Calculated properties

compound & space group & functional & ΔH$_{mix}$ relative to HfO$_2$ (Pca21) and ZrO$_2$ (Pca21) [meV/atom] \\
\hline
HfZrO$_4$ & Pc & vdW-DF3-opt2 & 0.307 \\